Computed values

AsSe in No. 164 | r2SCAN+rVV10 | minimum As–As interatomic distance 2.53 Å | minimum As–Se interatomic distance 2.61 Å
Zr2TiSn in No. 123 | r²SCAN | minimum Zr–Sn interatomic distance 3.08 Å | minimum Zr–Ti interatomic distance 3.08 Å